First-principles data

compound & method & remark & result \\
\hline
gas-phase reaction InH2(iBu) → InH2 + iBu & CCSD(T)//PBE0-D3(BJ) & not checked against measurements & bond dissociation enthalpy at 298 K 258.4 kJ mol⁻¹ \\
gas-phase reaction ZnEt2(NMe3) → ZnEt2 + NMe3 & ωB97M(2)//PBE0-D3(BJ) & not checked against measurements & bond dissociation enthalpy at 298 K 44.3 kJ mol⁻¹ \\
gas-phase reaction SiMe(NMe2)3 → SiMe(NMe2)2 + NMe2 & CCSD(T)//PBE0-D3(BJ) & not checked against measurements & bond dissociation enthalpy at 298 K 411.8 kJ mol⁻¹ \\
gas-phase reaction IrCp(CO)(NH3) → IrCp(NH3) + CO & ωB97M-V//PBE0-D3(BJ) in PySCF & not checked against measurements & bond dissociation enthalpy at 298 K 251.5 kJ mol⁻¹ \\
the gas-phase reaction Ru(EtCp)Et(CO)2 → Ru(EtCp)(CO)2 + Et & PBE0-D3(BJ) & not checked against measurements & bond dissociation enthalpy at 298 K 209.4 kJ mol⁻¹; molar reaction entropy Δ_rS_m at 298 K and 1 bar 204 J/(mol K) \\
the gas-phase reaction Ca(OiPr)2 → Ca(OiPr) + OiPr & r2SCAN-D4//PBE0-D3(BJ) & not checked against measurements & bond dissociation enthalpy at 298 K 386.6 kJ mol⁻¹ \\
gas-phase reaction ZrCl4(NHMe2) → ZrCl4 + HNMe2 & CCSD(T)//PBE0-D3(BJ) & not checked against measurements & bond dissociation enthalpy at 298 K 110.8 kJ mol⁻¹ \\
gas-phase reaction ZnMe → Zn + Me & CCSD(T)//PBE0-D3(BJ) & - & bond dissociation enthalpy at 298 K 68.2 kJ mol⁻¹ \\
gas-phase reaction WCl5(OMe2) → WCl5 + Me2O & ωB97M-V//PBE0-D3(BJ) & this method missed its lab check; spin-orbit coupling is treated only roughly & bond dissociation enthalpy at 298 K 77.4 kJ mol⁻¹; reaction Gibbs energy, Δ$_r$G, at T = 298 K and p = 1 bar 32 kJ mol⁻¹; reaction Gibbs energy, Δ$_r$G, at T = 500 K and p = 1 bar 0.0 kJ mol⁻¹; reaction Gibbs energy, Δ$_r$G, at T = 700 K and p = 1 bar -30 kJ mol⁻¹ \\
gas-phase reaction Hf(NMe2)3(NEtMe) → Hf(NMe2)2(NEtMe) + NMe2 & PBE0-D3(BJ) & not checked against measurements & bond dissociation enthalpy at 298 K 377.8 kJ mol⁻¹; molar reaction entropy Δ_rS_m at 298 K and 1 bar 201 J/(mol K) \\
gas-phase reaction SiHEt3 → SiEt3 + H & PBE0-D3(BJ) & - & bond dissociation enthalpy at 298 K 372.8 kJ mol⁻¹; molar reaction entropy Δ_rS_m at 298 K and 1 bar 119 J/(mol K) \\
gas-phase reaction AlMe2(SiH3) → AlMe(SiH3) + Me & ωB97M-V//PBE0-D3(BJ) & not checked against measurements & bond dissociation enthalpy at 298 K 346.3 kJ mol⁻¹; reaction Gibbs energy, Δ$_r$G, at T = 298 K and p = 1 bar 302 kJ mol⁻¹; reaction Gibbs energy, Δ$_r$G, at T = 500 K and p = 1 bar 270 kJ mol⁻¹; reaction Gibbs energy, Δ$_r$G, at T = 700 K and p = 1 bar 239 kJ mol⁻¹ \\